Calculated properties

YPS (100) surface in Pnma, No. 62, P termination above YS, from the bulk band edges by DFT-HSE06 => electron affinity 3.75 eV
In2Te3 (diindium tritelluride) in Imm2, No. 44, (130) surface plane, In termination above Te, from the bulk band edges by r2SCAN+rVV10 => electron affinity 4.86 eV
FeAl3 (iron trialuminide) in P42/mnm, No. 136, (101) surface plane, Al termination above Al and Al, from the bulk band edges by DFT-HSE06 => electron affinity 3.53 eV
PrRbTe4 (101) surface in P4/nbm, No. 125, Te termination above Te, from the bulk band edges by r2SCAN+rVV10 (remark: 4f levels left out) => electron affinity 3.74 eV
ordered Hg0.25Zn0.75Se (110) surface in Pmn21, No. 31, HgSe termination above ZnSe, from the bulk band edges by r2SCAN+rVV10 => electron affinity 4.61 eV
CuRbO (110) surface in I4/mmm, No. 139, 2 Rb termination above CuO2, from the bulk band edges by DFT-r2SCAN => electron affinity 0.96 eV
Ta2NdRbO7 (100) surface in P4/mmm, No. 123, Ta2O5 termination above RbNdO2, from the bulk band edges by DFT-HSE06 (remark: 4f levels left out) => electron affinity 3.07 eV
CdCN2 (cadmium carbodiimide) in R-3m, No. 166, (11-20) surface plane, CdCN2 termination above CdCN2, from the bulk band edges by DFT-HSE06 => electron affinity 1.90 eV
Ru2BaO6 (11-20) surface in P-31m, No. 162, 2 O termination above O, from the bulk band edges by DFT-HSE06 => electron affinity 4.06 eV
Sr4Hf3SnO12 in P-1, (010) surface, ending in 2 O over SrO, from the bulk band edges by DFT-r2SCAN => electron affinity 1.68 eV
ordered In0.25Ga0.75As (210) surface in P-43m, No. 215, As termination above 2 Ga, from the bulk band edges by DFT-HSE06 => electron affinity 4.00 eV
FeMnBiSrO6 (11-20) surface in R3, No. 146, 2 O termination above O, from the bulk band edges by r2SCAN+U => electron affinity 4.89 eV
Ti2La2SiO9 (010) surface in C2/m, No. 12, Ti (out of TiO4) termination above 4 O (out of TiO4) and O, from the bulk band edges by DFT-r2SCAN => electron affinity 3.87 eV
Sn2Mg2AsP3 (11-1) surface in C2, No. 5, MgSnP2 termination above MgSnAsP, from the bulk band edges by r2SCAN+rVV10 => electron affinity 4.04 eV
HfS3 (hafnium trisulphide) in P21/m, No. 11, (101) surface plane, S termination above S and HfS, from the bulk band edges by DFT-HSE06 => electron affinity 4.40 eV
Al2Ca4Si2O11 (100) surface in C2, No. 5, Ca termination above a half-occupied layer of O and O, from the bulk band edges by DFT-r2SCAN => electron affinity 0.27 eV